Simulation summary

BaIrAl3 (Pm-3m) / r2SCAN / volume 22.6 Å³ per atom
NaNbO(SeO3)2 (Cmc21) / r2SCAN+rVV10 / volume 13.7 Å³ per atom
Eu2CmTaO6 (P21/c) / r2SCAN / volume 14.4 Å³ per atom
AcMn2PaO8 (I-4) / r2SCAN+U / volume 13.4 Å³ per atom
TiTa2Ru5B2 (P4/mbm) / r2SCAN / volume 12.9 Å³ per atom
LaFe2SiN (Cmcm) / r2SCAN / volume 14.9 Å³ per atom
Cs2LiUCl6 (Fm-3m) / r2SCAN+U / volume 30.6 Å³ per atom
MgInGa6 (P4/mmm) / r2SCAN / volume 19.0 Å³ per atom
ordered Ti3Ga1.5Al0.5 (P21/m) / r2SCAN / volume 16.1 Å³ per atom
V4Mo3Ir (P4/mmm) / r2SCAN / volume 14.1 Å³ per atom
RhIr2 (Immm) / r2SCAN / volume 14.0 Å³ per atom
Sc3Zn4Al2 (C2/m) / r2SCAN / volume 17.6 Å³ per atom
Rh4Ir4Pt (I4/mmm) / r2SCAN / volume 14.1 Å³ per atom
Sr3In2Bi4 (Pnnm) / r2SCAN+rVV10 / volume 35.6 Å³ per atom
Ba3InCmS6 (R-3c) / r2SCAN+rVV10 / volume 26.8 Å³ per atom
Dy3Ni19B10 (C2/m) / r2SCAN / volume 10.1 Å³ per atom